Calculated properties

rhombohedral Hf2ZnAl3 in R-3m, (10-11) surface; PET-MAD; ΔE_ads of undissociated CH4 (relaxed and computed with an ML potential): -0.49 eV
orthorhombic HfMoAl in Amm2, (100) surface; PET-MAD; ΔE_ads of undissociated CH4 (relaxed and computed with an ML potential): -0.38 eV
monoclinic Mn3Pd7 in C2/m, (510) surface; PET-MAD; ΔE_ads of undissociated CH4 (relaxed and computed with an ML potential): -0.50 eV
orthorhombic Y6PdTe2 in Pnma, (100) surface; PET-MAD; ΔE_ads of undissociated CH4 (relaxed and computed with an ML potential): -0.35 eV
Gd2Mo4O15 in P-1, (1-10) surface; PET-MAD; ΔE_ads of undissociated CH4 (relaxed and computed with an ML potential): -0.53 eV
tetragonal MnFe3Al4 in I4/mmm, (110) surface; PET-MAD; ΔE_ads of undissociated CH4 (relaxed and computed with an ML potential): -0.10 eV
monoclinic CaLaCrMoO6 in Pc, (010) surface; PET-MAD; ΔE_ads of undissociated CH4 (relaxed and computed with an ML potential): -0.37 eV